formula & space group & system & theory & result \\
\hline
MoIrCo2 & P4/mmm & neutral Ir-on-Mo antisite, 32-atom cell & DFT-PBEsol & average DOS within approximately ±0.4 eV of the Fermi level 1.063 states/eV per atom; spin polarization P close to the Fermi level 1.88 %; total magnetic moment per cell 6.764 Bohr magnetons; max. atomic spin moment ms 0.488 Bohr magnetons \\
(010) orthorhombic Bi2O3 surface & #60 & 7.8 Å film & r2SCAN+D4 & VBM depth below vacuum 5.08 eV \\